DFT results

| crystal | system | method | result |
|---|---|---|---|
| gaseous SnCl2Br2⁺ | doublet, cation of: dibromodichlorotin | ωB97X-D3(BJ) | center-to-ligand Sn-Cl separation 2.231 angstrom; center-to-ligand Sn-Br separation 2.489 angstrom; Br–Sn–Br interatomic angle 72 °; bond angle ∠(Br–Sn–Cl) 114 °; Cl–Sn–Cl interatomic angle 119 ° |
| gaseous SnCl2(C2H4) | name: dichloro(ethylene)tin | ωB97X-D3(BJ) | center-to-ligand Sn-Cl separation 2.375 angstrom; distance from the Sn centre to the nearest ligand C atom 2.937 angstrom; longest centre–ligand distance r_max(Sn–C) 3.000 angstrom; smallest C2H4-Sn-Cl angle 83 degrees; largest C2H4-Sn-Cl angle 88 degrees; Cl–Sn–Cl interatomic angle 98 ° |